{"formula": "rhombohedral GaCo₃Mn₂", "sg": "R3̄m", "xc": "r2SCAN", "shear modulus G [GPa]": 79, "E [GPa]": 200}
{"formula": "tetragonal Mo₂Ac₂O₇", "sg": "I4₁/a", "xc": "r2SCAN+U", "shear modulus G [GPa]": 74, "E [GPa]": 194}
{"formula": "cubic Ga₃In₂Cu₃P₂S₆", "sg": "I4̄3m", "xc": "r2SCAN+rVV10", "shear modulus G [GPa]": 36, "E [GPa]": 94}
{"formula": "tetragonal Ga₂Pt", "sg": "I4₁/acd", "xc": "PBEsol", "shear modulus G [GPa]": 40, "E [GPa]": 109}